DFT results

When Ti substituting for Hf (next to 1 C and 5 N) in Hf2ZrCN2 (I4mm) (25% Ti) is calculated with r2SCAN, the unit-cell edge length a is 3.215 angstrom, the lattice parameter c is 13.63 angstrom, the average bond length at the dopant site (6 nearest neighbors) is 2.256 angstrom and the ΔV/V (per-atom volumes) is -2.244 %.
We ran PBEsol on a Ge-on-Al substitution (Ge_Al) in wurtzite AlN (1 in 18) and found that its unit-cell edge length a is 3.126 angstrom, its lattice parameter c is 5.021 angstrom, its average bond length at the dopant site (4 nearest neighbors) is 2.004 angstrom and its ΔV/V (per-atom volumes) is 1.587 %.
When Al₂CO (P6̄m2) is calculated with PBE, the unit-cell edge length a is 3.474 angstrom, the lattice parameter c is 4.092 angstrom, the crystal density is 3.184 g cm⁻³, the average distance from each atom to its closest neighbor is 2.006 angstrom and the minimum interatomic distance is 2.006 angstrom. When Al2CO (wurtzite, P63mc) is measured, the density is 3.09 g/cm³ (X-ray density).
When WMo₂Ni₂ (C2/m) is calculated with PBE, the unit-cell edge length a is 8.805 angstrom, the length of lattice vector b is 2.634 angstrom, the lattice parameter c is 6.682 angstrom, the crystal density is 11.74 g cm⁻³, the average distance from each atom to its closest neighbor is 2.604 angstrom and the angle between the a and c axes of the conventional cell is 115.8 degrees.
When a Zn-on-Ga substitution (Zn_Ga) (site 5 of 5) in InGa₅P₂As₄ (P3m1) (1 in 15) is calculated with PBEsol, the unit-cell edge length a is 3.962 angstrom, the lattice parameter c is 19.87 angstrom, the average bond length at the dopant site (4 nearest neighbors) is 2.418 angstrom and the ΔV/V (per-atom volumes) is -0.578 %.
We ran PBE on S substituting for N in Fe3N (P6322) (1 in 6) and found that its unit-cell edge length a is 4.724 angstrom, its lattice parameter c is 4.373 angstrom, its average bond length at the dopant site (6 nearest neighbors) is 2.145 angstrom and its ΔV/V (per-atom volumes) is 4.402 %.
When bunsenite (NiO) is calculated with PBE (remark: not the ground state; doubtful), the unit-cell edge length a is 4.162 angstrom, the average distance from each atom to its closest neighbor is 2.081 angstrom and the minimum interatomic distance is 2.081 angstrom. Experiment gives it a = 4.2 Å (NaCl type, cubic phase, above about 470 K).
When Zn substituting for Be (13-fold site) in CdBe4Au3 (R3) (25% Zn) is calculated with r2SCAN, the unit-cell edge length a is 6.702 angstrom, the lattice parameter c is 8.831 angstrom, the average bond length at the dopant site (13 nearest neighbors) is 2.880 angstrom and the ΔV/V (per-atom volumes) is 7.552 %.